DFT results

Compound  Space group  Method  Result
CsCl-type TlBr  -  r2SCAN+rVV10  magnetization M 0.00 μB per atom
Li12Zr26N39  P-3, #147  DFT (r2SCAN)  K_0 136 GPa